Simulation summary

With r2SCAN on HSE06 geometries, we obtain for Cd_Ti in antiferrodistortive SrTiO3 (charge -1, spin 1/2, about C1 symmetry, nucleus: Ti with 6 O at 1.87 to 2.05 Å, 2.02 Å from the atom with the most spin) (remark: this charge is never the stable one; some of the distortion may be the host's own; in a test radical the isotropic part was over 25% off the all-electron value) a ⁴⁷Ti isotropic hyperfine coupling constant of 5.60 MHz and a ⁴⁷Ti anisotropic hyperfine coupling b (A∥ = a + 2b) of 0.17 MHz.